Simulation summary

Task: estimate the PBEsol result for SrCaRu2Ge2 (space group #99).
Answer: density of electronic states g(E) within roughly 0.2 eV on either side of the Fermi level 0.379 states/eV per atom, G_Hill 36.35 GPa, Young's modulus (Voigt–Reuss–Hill average) 89.81 GPa, C11 145.0 GPa, C12 44.03 GPa and C13 33.54 GPa

Task: estimate the r2SCAN+rVV10 result for ZrCo2P2 (space group #139).
Answer: density of electronic states g(E) within roughly 0.2 eV on either side of the Fermi level 0.323 states/eV per atom, spin polarisation of the electronic states near the Fermi level -11.98 % and largest on-site spin moment 0.697 μ_B

Task: estimate the r²SCAN result for CoNiGeSi3 (space group #160) (+0.8% uniaxial strain along [0001]).
Answer: density of electronic states g(E) within roughly 0.2 eV on either side of the Fermi level 0.194 states/eV per atom, E_strained − E_unstrained 0.578 meV/atom and stress along the uniaxial loading direction (positive for tension) 1.804 GPa

Task: estimate the HSE06 result for LuCu4In (space group F-43m).
Answer: density of electronic states g(E) within roughly 0.2 eV on either side of the Fermi level 0.088 states/eV per atom

Task: estimate the r2SCAN+rVV10 result for Cr6N (space group #162) (on the lattice of Cr6O).
Answer: density of electronic states g(E) within roughly 0.2 eV on either side of the Fermi level 1.036 states/eV per atom

Q: What does OFR2 give for HfMnAu4 (space group #12)?
A: The density of electronic states g(E) within roughly 0.2 eV on either side of the Fermi level is 0.348 states/eV per atom, the spin polarisation of the electronic states near the Fermi level is 23.45 % and the largest on-site spin moment is 4.111 μ_B.

Q: What does r²SCAN give for L10 VPt (+1% uniaxial strain along [001])?
A: The density of electronic states g(E) within roughly 0.2 eV on either side of the Fermi level is 0.627 states/eV per atom, the average electron speed at the Fermi level is 4.935 10⁵ m/s, the E_strained − E_unstrained is 1.678 meV/atom and the stress along the uniaxial loading direction (positive for tension) is 3.819 GPa.

Q: What does HSE06 give for Cu2Ga3 (space group P-3m1) (+0.75% uniaxial strain along [0001])?
A: The density of electronic states g(E) within roughly 0.2 eV on either side of the Fermi level is 0.329 states/eV per atom, the E_strained − E_unstrained is 0.318 meV/atom and the stress along the uniaxial loading direction (positive for tension) is 0.919 GPa.

Task: estimate the HSE06 result for hexagonal ZrO (space group P-62m) (+1.8% shear strain between [0001] and [1-100]).
Answer: density of electronic states g(E) within roughly 0.2 eV on either side of the Fermi level 0.017 states/eV per atom, E_strained − E_unstrained 1.863 meV/atom and shear stress 2.612 GPa

Q: What does LDA give for TaPd (space group #129)?
A: The density of electronic states g(E) within roughly 0.2 eV on either side of the Fermi level is 0.573 states/eV per atom and the average electron speed at the Fermi level is 4.413 10⁵ m/s.

Task: estimate the rMS-RPBEl result for Zr2Pt3Al (space group #166).
Answer: density of electronic states g(E) within roughly 0.2 eV on either side of the Fermi level 1.002 states/eV per atom

Task: estimate the HISS result for YZnSn2 (space group #129).
Answer: density of electronic states g(E) within roughly 0.2 eV on either side of the Fermi level 0.343 states/eV per atom

Q: What does PBEsol give for AlB4N4P (space group #160)?
A: The density of electronic states g(E) within roughly 0.2 eV on either side of the Fermi level is 0.051 states/eV per atom.

Q: What does LDA give for Ba2IrCu (space group #160)?
A: The density of electronic states g(E) within roughly 0.2 eV on either side of the Fermi level is 0.520 states/eV per atom and the average electron speed at the Fermi level is 2.830 10⁵ m/s.

Task: estimate the PBEsol result for Ge5C3 (space group #160) (on the lattice of Si5C3).
Answer: density of electronic states g(E) within roughly 0.2 eV on either side of the Fermi level 0.228 states/eV per atom

Q: What does LAK give for TiRh2Ga (space group #139)?
A: The density of electronic states g(E) within roughly 0.2 eV on either side of the Fermi level is 0.301 states/eV per atom and the average electron speed at the Fermi level is 5.850 10⁵ m/s.